Calculated properties

Calculations on tetragonal CuGa2AsS2 (I-4m2) ([100] axis strained uniaxially by -2%) with HSE06 hybrid DFT yield a minimum optical phonon frequency ω_min at the Γ point (imaginary modes negative) of 73.90 cm^-1.